{"formula": "BaCaTaN3", "sg": "Cmcm", "xc": "HSE06", "theoretical band-gap energy [eV]": 2.95}
{"formula": "ordered BaTe0.75Se0.25", "sg": "Cmmm", "xc": "HSE06", "theoretical band-gap energy [eV]": 2.33}